Simulation summary

α-quartz SiO2 (space group P3_221), gallium-arsenic pair (Ga_Si–As_Si), charge +1, spin 1/2, about C1 symmetry, nucleus: O with 1 Si at 1.60 Å and 1 Ga at 1.75 Å, 3.01 Å from the atom with the most spin by HSE06 (remark: HSE06, which gave the structure, may spread the hole too far) -> principal ¹⁷O hyperfine value (smallest in size) 4.54 MHz, principal ¹⁷O hyperfine value (middle in size) 4.60 MHz, principal ¹⁷O hyperfine value (largest in size) -9.15 MHz, core-polarization part of the isotropic ¹⁷O hyperfine coupling 3.65 MHz
reconstructed (001) facet of bare monoclinic HfO2, recoil ejection of O from the surface, O knocked outward at 0° to the surface normal, starting 2.13 Å below the highest atom, 4 O-Hf bonds to the substrate, 1.06 nm² supercell at 0 K by r2SCAN -> mean length of its O-Hf bonds to the surface (before the kick) 2.24 Å, Bader charge of the kicked O (before the kick) -1.36 e, mean Bader charge of the Hf bonded to it (before the kick) 2.58 e